* BN, recoiling B atom, hexagonal BN structure, bonded to 3 N, 192-atom cell at 0 K, at r2SCAN+rVV10's lattice, kicked along [-1 0.31 0.69 0.57], 47° from pointing at a bonded neighbour, on a line that passes 0.8 Å from the N atom 4.0 Å ahead, one trajectory after a recoil of 42.8 eV: RPBE on r2SCAN geometries (remark: not checked against measurements) maximum potential energy along the trajectory relative to the perfect crystal 32.57 eV
* AlAs (space group F-43m), recoiling Al atom, bonded to 4 As, 144-atom cell at 0 K, kicked along [0.34 0.92 -1], 49° from pointing at a bonded neighbour, on a line that passes 1.0 Å from the Al atom 3.9 Å ahead, one trajectory after a recoil of 9.95 eV: RPBE on r2SCAN geometries (remark: not checked against measurements) maximum potential energy along the trajectory relative to the perfect crystal 7.47 eV